Computed values

Q: What does PBEsol give for ZrNbCAs in P3m1 (remark: doubtful)?
A: The E − E(P-3m1 order, 10% unlike pairs) is 9.625 meV/atom.

Task: estimate the r²SCAN result for trigonal LuHBrI in P-3m1, trigonal (P-3m1 ordering, 25% unlike pairs) (remark: doubtful: it includes the strain energy of another functional's geometry).
Answer: E − E(P-3m1 order, 10% unlike pairs) 0.072 meV/atom